According to r2SCAN+rVV10, an unsupported 6-cation-layer (010) slab cleaved from ferroelectric o-ZrO2 (Pca21) (c-axis polarization, 3 H2O added to each side of the slab, in-plane cell area 27 Å²) (remark: this method missed its lab check) has a γ_surf (mean of both faces, relative to the crystal and free H2O at 0 K) of -0.54 J/m^2 and an energy of adsorption on the initially bare film, per H2O (negative when energetically favoured) of -1.469 eV. According to LDA on r2SCAN+rVV10 geometries, a substrate-free HfO2 film 5 cation layers thick, cut parallel to the (211) plane of the antipolar Pbca crystal (top and bottom surfaces each with 4 H2O added per 89 Å², Miller indices of the 10.0 × 5.2 × 5.0 Å cell) (remark: the same calculation in r2SCAN+rVV10 missed its lab check) has a γ_surf (mean of both faces, relative to the crystal and free H2O at 0 K) of 0.25 J/m^2 and an energy of adsorption on the initially bare film, per H2O (negative when energetically favoured) of -1.814 eV. At the PBEsol in Quantum ESPRESSO on r2SCAN+rVV10 geometries level, a free-standing (001) film of 6 cation layers cut from monoclinic (P21/c) Hf0.5Zr0.5O2 (Hf and Zr in alternate planes, bare) (remark: not checked against measurements) shows a γ_surf (mean of both faces) of 1.62 J/m^2.